According to optB88-vdW//r²SCAN+rVV10, the reaction N-H* + Ru(EtCp)2 → N-Ru(EtCp)* + EtCpH (Ru(EtCp)2 = bis(ethylcyclopentadienyl)ruthenium) on β-phase Si3N4 (0001) facet with areal densities [Si-H] = 6.0 nm⁻² and [NH] = 6.0 nm⁻² (1.50 nm² cell) (remark: not checked against measurements; other bonds change too) has a ΔE, separated reactants → separated products of 1.26 eV.
According to transition-state theory on r²SCAN+rVV10, tetrakis(dimethylamido)hafnium adsorbed on a full inhibitor layer of (dimethylamino)dimethyl(octyl)silane (bound by SiMe2(nOct)(NMe2) → SiC11H26N* + CH3*; 1.3 per nm²) on pristine W(110) (1.48 nm² cell, gas at 10 Pa) (remark: not checked against measurements; with estimated vibrations) has a log10 of the equilibrium fractional coverage of the molecular (non-dissociated) precursor state at 250 °C, ignoring its reactions of -8.8.
According to transition-state theory on rev-vdW-DF2//r²SCAN+rVV10, the reaction Ru(C6H6)(chd·H)* + H2 → RuH(C6H6)* + chd·H2 on amorphous TiO2 surface with an OH density of 4.1 nm⁻² and chemisorbed O-Ru(C6H6)(chd·H)* formed when Ru(C6H6)(chd) reacts at O-H* with H transferred to the chd ligand (1.46 nm² cell, gas at 10 Pa) (remark: not checked against measurements; one patch of a glass that a learned potential made) has an Arrhenius activation energy of the gaseous product's desorption step, 250 °C of 0.45 eV and a log10(k_des/s⁻¹) of the gaseous product at 250 °C of 12.2.
At the transition-state theory on optB88-vdW//r²SCAN+rVV10 (no better than guessing on published processes) level, the initial uptake of triisobutylaluminium with no inhibitor on bare Cu(111) versus amorphous SiO2 with 4.1 OH per nm² (precursor at 10 Pa) (remark: r2SCAN+rVV10 missed its lab check on sticking probabilities; first steps on ideal surfaces, not a film's selectivity; one patch of a glass that a learned potential made; the slab has a lower form; this approach missed its lab check on selectivity; uptake on Cu(111) may be too high) shows a base-10 logarithm of the uptake rate on Cu(111) relative to SiO2 at 150 °C of 0.0, a base-10 logarithm of the uptake rate on Cu(111) relative to SiO2 at 250 °C of 0.0 and a base-10 logarithm of the uptake rate on Cu(111) relative to SiO2 at 350 °C of -0.3.
At the r²SCAN+rVV10 level, the reaction [C4H3S]* + Ru(tmm)(CO)3 → [C4H3S]Ru(tmm)(CO)2* + CO (Ru(tmm)(CO)3 = tricarbonyl(trimethylenemethane)ruthenium) at a full inhibitor layer of thiophene (bound by thiophene → C4H3S* + ½ H2; 4.7 per nm²), less one molecule per cell, on bare Cu(111) (1.48 nm² cell) (remark: not checked against measurements; an unconfirmed saddle) shows a TS energy relative to separated reactants of 1.39 eV and an activation energy Ea referenced to the adsorbed state of 1.94 eV.
At the rev-vdW-DF2//r²SCAN+rVV10 level, the reaction MoF6 → MoF4* + F* + F* at a full inhibitor layer of butanal (bound by butanal → C4H7O* + ½ H2; 5.9 per nm²) on pristine Mo(110) (1.54 nm² cell) (remark: not checked against measurements; the inhibitors move aside, over an unknown barrier; the top may be a constrained point on the way into the layer) shows a TS energy relative to separated reactants of 0.65 eV.
According to optB88-vdW//r²SCAN+rVV10, the reaction TiBr4 → TiBr3* + Br* at a full inhibitor layer of (dimethylamino)trimethylsilane (bound by SiMe3(NMe2) → SiC5H14N* + ½ H2; 1.9 per nm²), less one molecule per cell, on bare Ru(0001) (1.57 nm² cell) (remark: not checked against measurements; other bonds change too; the inhibitors move aside, over an unknown barrier) has a ΔE_rxn (separated reactants → adsorbed products) of -3.61 eV.
According to r²SCAN+rVV10, the reaction O-[C3H9Si]* + AlHMe2 → O-AlHMe* + [C3H9Si]Me (AlHMe2 = hydridodimethylaluminium) at a full inhibitor layer of (dimethylamino)trimethylsilane (bound by SiMe3(NMe2) + H* → SiC3H9* + C2H7N; 2.8 per nm²), less one molecule per cell, on OH-terminated amorphous SiO2 (4.1 OH nm⁻²) (1.45 nm² cell) (remark: one patch of a glass that a learned potential made; the slab has a lower form) has a length of the reacting Si–C bond in the transition-state structure of 2.54 Å, a length of the reacting Al–O bond in the transition-state structure of 1.82 Å, a length of the reacting Si–O bond in the transition-state structure of 2.00 Å and a length of the reacting Al–C bond in the transition-state structure of 2.01 Å.
According to transition-state theory on HSE06-D3(BJ)//r²SCAN+rVV10, the reaction MoO2Cl2 → MoO2Cl* + Cl* at a full inhibitor layer of acetylacetone (enol) (bound by Hacac + OH* → C5H7O2* + H2O; 2.8 per nm²) on wurtzite CoO(0001) with 5.7 bridging OH per nm² (a model of cobalt's native oxide) (1.40 nm² cell, gas at 10 Pa) (remark: not checked against measurements; a lower path may exist; from a constrained structure, not a true saddle; its electronic state is in doubt; the top may be a constrained point on the way into the layer; with estimated vibrations) has a lg(k/s⁻¹) for the reaction starting from the adsorbed state, 400 °C of -4.8.
According to transition-state theory on r²SCAN+rVV10, the reaction O-[C3H9Si]* + Hf(NMe2)4 → O-Hf(NMe2)3* + [C3H9Si]NMe2 (Hf(NMe2)4 = tetrakis(dimethylamido)hafnium) at a full inhibitor layer of (dimethylamino)trimethylsilane (bound by SiMe3(NMe2) + H* → SiC3H9* + C2H7N; 3.3 per nm²), less one molecule per cell, on OH/H-terminated Si0.5Ge0.5(100) (Si-OH and Ge-H on every dimer, alternating from side to side along the row) (1.22 nm² cell, gas at 10 Pa) (remark: not checked against measurements; from a constrained structure, not a true saddle; one random arrangement of the alloy; with estimated vibrations) has a log10 of net reaction events per site per second at 150 °C, disregarding competing reactions of -26.6, a log10 of net reaction events per site per second at 250 °C, disregarding competing reactions of -22.8 and a log10 of net reaction events per site per second at 350 °C, disregarding competing reactions of -20.1.
At the rev-vdW-DF2//r²SCAN+rVV10 level, the reaction [C4H7O]* + MoCl5 → Cl* + [C4H7O]MoCl4* at a full inhibitor layer of butanal (bound by butanal → C4H7O* + ½ H2; 6.1 per nm²), less one molecule per cell, on pristine Co(0001) (1.47 nm² cell) (remark: not checked against measurements; the reference layer relaxed to a lower form) shows a ΔE_rxn (separated reactants → adsorbed products) of -0.98 eV.
According to optB88-vdW//r²SCAN+rVV10, the reaction C5H7O2* + H2O → Hacac + OH* at a full inhibitor layer of acetylacetone (enol) (bound by Hacac → C5H7O2* + ½ H2; 2.4 per nm²) on pristine Pt(111) (1.67 nm² cell) (remark: r2SCAN+rVV10 missed its lab check on layers' densities and losses; a higher saddle may lie on the way) has an activation energy Ea referenced to the adsorbed state of 1.42 eV and a TS energy relative to separated reactants of 1.03 eV.
According to r²SCAN+rVV10, the reaction [C4H10O3Si]H* + Hf(NMe2)4 → [C4H10O3Si]Hf(NMe2)3* + HNMe2 (Hf(NMe2)4 = tetrakis(dimethylamido)hafnium) at a full inhibitor layer of butyltrihydroxysilane (bound by Si(nBu)(OH)3 + OH* → SiC4H11O3* + H2O; 4.2 per nm²), less one molecule per cell, on OH-terminated amorphous HfO2 (6.7 OH nm⁻²) (1.19 nm² cell) (remark: one patch of a glass that a learned potential made; the reference layer relaxed to a lower form) has a net Bader charge of the reacting O atom at the TS of -1.52 e, a net Bader charge of the reacting H atom at the TS of 0.62 e, a net Bader charge of the reacting Hf atom at the TS of 2.44 e and a net Bader charge of the reacting N atom at the TS of -1.25 e.
At the rev-vdW-DF2//r²SCAN+rVV10 level, the reaction Ru(EtCp)2 → Ru(EtCp)* + EtCp* (Ru(EtCp)2 = bis(ethylcyclopentadienyl)ruthenium) on bare cubic TaN(100), distorted (1.54 nm² cell) (remark: r2SCAN+rVV10 missed its lab check on barriers; a higher saddle may lie on the way; a structure isn't fully relaxed; its electronic state is in doubt; the ideal slab's distortion is peculiar to this cell; the saddle may be that of another motion) shows an activation energy Ea referenced to the adsorbed state of 0.94 eV and a TS energy relative to separated reactants of 0.04 eV.
At the transition-state theory on r²SCAN+rVV10 level, the reaction [C6H6N]* + Mo(PhEt)2 → [C6H6N]Mo(PhEt)* + PhEt (Mo(PhEt)2 = bis(ethylbenzene)molybdenum) at a full inhibitor layer of aniline (bound by aniline → C6H6N* + ½ H2; 4.5 per nm²), less one molecule per cell, on clean TiN (100) facet (1.78 nm² cell, gas at 10 Pa) (remark: not checked against measurements; a higher saddle may lie on the way; a structure isn't fully relaxed; no saddle was found; the products lie above the transition state; with estimated vibrations) shows a log10 of net reaction events per site per second at 150 °C, disregarding competing reactions of -10.4 and a log10 of net reaction events per site per second at 350 °C, disregarding competing reactions of -6.1.
According to transition-state theory on optB88-vdW//r²SCAN+rVV10, the reaction MoF6 → MoF5* + F* on hydroxylated (0001) surface of wurtzite ZnO with 5.6 bridging OH groups per nm² (1.08 nm² cell, gas at 10 Pa) (remark: r2SCAN+rVV10 missed its lab check on sticking probabilities; includes a rearrangement of the surface; other bonds change too; the polar slab has an unscreened field) has an activation energy for reaction out of the adsorbed state from the Arrhenius equation at 250 °C of 0.18 eV, a lg(k/s⁻¹) for the reaction starting from the adsorbed state, 250 °C of 11.3 and a base-10 logarithm of the per-site forward rate in s⁻¹ at 250 °C, assuming no reverse reaction of 4.2.
At the transition-state theory on r²SCAN+rVV10 level, (1-ethyl-1,4-cyclohexadiene)(ethylbenzene)ruthenium adsorbed on amorphous MoO3 with 4.1 OH/nm² (model of the native oxide on Mo) (1.46 nm² cell) (remark: not checked against measurements; one patch of a glass that a learned potential made) shows a molecular desorption activation energy from the local Arrhenius slope at 250 °C of 2.13 eV, a base-10 logarithm of the Arrhenius A factor for non-dissociative desorption in s⁻¹ at 250 °C of 18.9, a 150 °C rate constant for desorption as the intact molecule, as log10(k/s⁻¹) of -6.5, a 250 °C rate constant for desorption as the intact molecule, as log10(k/s⁻¹) of -1.6, a 350 °C rate constant for desorption as the intact molecule, as log10(k/s⁻¹) of 1.7 and a 450 °C rate constant for desorption as the intact molecule, as log10(k/s⁻¹) of 4.0.
According to transition-state theory on rev-vdW-DF2//r²SCAN+rVV10, the reaction Zr(NMe2)4 → Zr(NMe2)4* (between the inhibitors; Zr(NMe2)4 = tetrakis(dimethylamido)zirconium) at a full inhibitor layer of butanethiol (bound by BuSH + OH* → C4H9S* + H2O; 3.0 per nm²), less one molecule per cell, on hydroxylated m-ZrO2(-111) surface (4.5 bridging OH/nm²) (1.33 nm² cell, gas at 10 Pa) (remark: not checked against measurements; a lower path may exist; from a constrained structure, not a true saddle; the product can fall back, so it assumes a further step that takes 1 s; the top may be a constrained point on the way into the layer; with estimated vibrations) has a log10 of net reaction events per site per second at 150 °C, disregarding competing reactions of -5.0, a log10 of net reaction events per site per second at 250 °C, disregarding competing reactions of -8.1 and a log10 of net reaction events per site per second at 350 °C, disregarding competing reactions of -10.2.
According to transition-state theory on ωB97M-V//r²SCAN+rVV10, the reaction O-H* + InMe3 → O-InMe2* + CH4 (InMe3 = trimethylindium) at a full inhibitor layer of (dimethylamino)trimethylsilane (bound by SiMe3(NMe2) + H* → SiC3H9* + C2H7N; 2.7 per nm²) on OH-terminated amorphous Al2O3 (7.2 OH nm⁻²) (1.11 nm² cell, gas at 10 Pa) (remark: not checked against measurements; from a constrained structure, not a true saddle; one patch of a glass that a learned potential made; the separated products may be too high; the slab has a lower form; with estimated vibrations) has a log10 of net reaction events per site per second at 150 °C, disregarding competing reactions of -3.4, a log10 of net reaction events per site per second at 250 °C, disregarding competing reactions of -3.0 and a log10 of net reaction events per site per second at 350 °C, disregarding competing reactions of -2.6.
According to HSE06-D3(BJ)//r²SCAN+rVV10, HfCl4 adsorbed on a full inhibitor layer of butylphosphonic acid (bound by BuPO3H2 + OH* → PC4H10O3* + H2O; 1.4 per nm²), less one molecule per cell, on W native oxide, modeled as a-WO3 with 4.1 OH/nm² (1.46 nm² cell) (remark: not checked against measurements; one patch of a glass that a learned potential made) has an E_ads of the molecule (negative = bound) of -1.27 eV.